With DFT-r2SCAN, we obtain for Au₈Li in I4/mmm (lattice parameters set to Pt₈Li values) a bulk modulus B0 of 286 GPa.
Calculations on C₅H₅Br₅ in P2₁/c (under 4 GPa pressure) with HSE06+D3(BJ) yield a theoretical lowest direct bandgap of 4.719 eV.
Calculations on TiTa2NiAl8 in Fmmm (Fmmm order with 80% unlike pairs) with GAM yield a density of states within about 0.4 eV of the Fermi energy of 0.504 states/eV per atom.
Calculations on Rb2LiAuH6 in I4/mmm (-1% uniaxial strain along [100]) with DFT-PBEsol yield a volume per atom of 15.2 Å³ per atom.
With EAM (force field), we obtain for Ni₂Cu₃ in Immm a lowest optical-branch frequency at the BZ center (negative for an imaginary mode) of 101.1 cm⁻¹.
With PET-MAD-S 1.6 (machine-learned potential), we obtain for Cd₃ZnSe₄ in R3m a volume per atom of 27.3 Å³ per atom.
With MACE-MPA-0+D3(BJ) (machine-learned potential), we obtain for HgAlGaSe₂Te₂ in C2 an E_f of -0.44 eV per atom.
With PET-OMat-S (machine-learned potential), we obtain for Hf₂NbGa₂ in P4/mbm an E_f of -0.42 eV per atom.
With PET-MAD-S 1.6 (machine-learned potential), we obtain for WIr₅ in Amm2 a lowest optical-branch frequency at the BZ center (negative for an imaginary mode) of 75.37 cm⁻¹.
With DFT-PBEsol, we obtain for AgCeCu₂ in P6₃/mmc a net magnetic moment μ of 0.14 μ_B/atom.
With PET-MAD-S 1.6 (machine-learned potential), we obtain for Fe2P-type Pd₂Ge a bulk modulus B0 of 156 GPa.
Calculations on RuAsSe in P2₁ with PET-OMAD-S (machine-learned potential) yield a GH of 87.18 GPa, an E_Hill of 216.3 GPa, a Hill-averaged Poisson ratio of 0.240, a longitudinal sound velocity vl (polycrystalline) of 5.602 km/s, a polycrystalline transverse sound velocity of 3.274 km/s and a ΘD (elastic) of 417.5 K.
Calculations on LiNbTe₂ in P6₃/mmc with DFT-HSE06 yield an effective mass of electrons of 0.44 mₑ.
With DFT-PBEsol, we obtain for WInO₄ in P3̄m1 (-3% biaxial strain parallel to (101̄0), zero out-of-plane strain) an effective mass of electrons of 1.80 mₑ.
With DFT-HSE06, we obtain for strontium hafnium sulfide in R3̄ a theoretical lowest direct bandgap of 3.498 eV and a median photon energy of the optical transitions of 6.900 eV.
Calculations on CrFeIr₂ in Pmmm (+3% biaxial strain parallel to (001), zero out-of-plane strain) with DFT-PBEsol (remark: doubtful) yield a density of states within about 0.2 eV of the Fermi energy of 1.051 states/eV per atom, a mean Fermi speed of 3.212 10⁵ m/s, a spin polarization near the Fermi level of -8.70 %, a largest atomic spin magnetic moment of 2.559 μ_B, a MAE (positive for easy axis) of -0.426 meV/atom and a magnetocrystalline anisotropy energy per unit volume (positive values favor an easy axis) of -5.073 MJ/m³.